Simulation summary

When a surface Ru atom (bonded to 6 Al and 4 Ru, and to Si of the adsorbate; level with the adsorbate-free surface's top heavy atom) beside reacted SiCl4 (split into Cl2Si (on Ru) and 2 × Cl (on Al and Ru)) on pristine RuAl(110) (1.00 nm⁻² coverage) is calculated with RPBE ΔSCF on r²SCAN+rVV10 geometries (remark: its lab check passed, but had no case like this; other products may be lower), the E<sub>B</sub>(Ru 3d5/2) − E<sub>B</sub>(substrate Ru 3d5/2) is 0.35 eV.